{"formula": "5-layer MoSe₂ multilayer stacked AbA BcB CaC AbA CaC from the bottom up", "case": "stacking sequence read from the bottom up, capital letters denote anions", "xc": "rev-vdW-DF2", "remark": "not checked against measurements; sensitive to the choice of valence shells", "van der Waals gap between the facing atomic planes of layers 1 and 2 from the bottom [Å]": 3.154, "van der Waals gap between the facing atomic planes of layers 2 and 3 from the bottom [Å]": 3.154, "van der Waals gap between the facing atomic planes of layers 3 and 4 from the bottom [Å]": 3.154, "van der Waals gap between the facing atomic planes of layers 4 and 5 from the bottom [Å]": 3.153}
{"formula": "4-layer GaSe with AbbA BccB CbbC AccA stacking", "case": "stacking sequence read from the bottom up, capital letters denote anions", "xc": "LDA", "remark": "not checked against measurements", "van der Waals gap between the facing atomic planes of layers 1 and 2 from the bottom [Å]": 3.097, "van der Waals gap between the facing atomic planes of layers 2 and 3 from the bottom [Å]": 3.144, "van der Waals gap between the facing atomic planes of layers 3 and 4 from the bottom [Å]": 3.097}
{"formula": "a 6-layer stack of WSe2 in AbA BcB AbA BcB CaC BcB stacking", "case": "sites lettered from the bottom, anions in capitals", "xc": "optB86b-vdW", "remark": "not checked against measurements; sensitive to the choice of valence shells", "van der Waals gap between the facing atomic planes of layers 1 and 2 from the bottom [Å]": 3.196, "van der Waals gap between the facing atomic planes of layers 2 and 3 from the bottom [Å]": 3.196, "van der Waals gap between the facing atomic planes of layers 3 and 4 from the bottom [Å]": 3.198, "van der Waals gap between the facing atomic planes of layers 4 and 5 from the bottom [Å]": 3.196, "van der Waals gap between the facing atomic planes of layers 5 and 6 from the bottom [Å]": 3.196}
{"formula": "AbA–BcB–AbA–CaC–BcB–CaC-stacked 6-layer WS₂ slab", "case": "stacking sequence read from the bottom up, capital letters denote anions", "xc": "r²SCAN+rVV10", "van der Waals gap between the facing atomic planes of layers 1 and 2 from the bottom [Å]": 3.131, "van der Waals gap between the facing atomic planes of layers 2 and 3 from the bottom [Å]": 3.120, "van der Waals gap between the facing atomic planes of layers 3 and 4 from the bottom [Å]": 3.118, "van der Waals gap between the facing atomic planes of layers 4 and 5 from the bottom [Å]": 3.120, "van der Waals gap between the facing atomic planes of layers 5 and 6 from the bottom [Å]": 3.132}
{"formula": "5-layer stack of H-MoTe2 in AbA BcB CaC AbA CaC stacking", "case": "stacking sequence read from the bottom up, capital letters denote anions", "xc": "optB86b-vdW", "remark": "not checked against measurements; sensitive to the choice of valence shells", "van der Waals gap between the facing atomic planes of layers 1 and 2 from the bottom [Å]": 3.443, "van der Waals gap between the facing atomic planes of layers 2 and 3 from the bottom [Å]": 3.445, "van der Waals gap between the facing atomic planes of layers 3 and 4 from the bottom [Å]": 3.446, "van der Waals gap between the facing atomic planes of layers 4 and 5 from the bottom [Å]": 3.446}
{"formula": "6-layer stack of BN in Ab Bc Ab Bc Ca Ab stacking", "case": "stacking sequence read from the bottom up, capital letters denote anions", "xc": "r²SCAN+rVV10", "van der Waals gap between the facing atomic planes of layers 1 and 2 from the bottom [Å]": 3.276, "van der Waals gap between the facing atomic planes of layers 2 and 3 from the bottom [Å]": 3.260, "van der Waals gap between the facing atomic planes of layers 3 and 4 from the bottom [Å]": 3.259, "van der Waals gap between the facing atomic planes of layers 4 and 5 from the bottom [Å]": 3.263, "van der Waals gap between the facing atomic planes of layers 5 and 6 from the bottom [Å]": 3.277}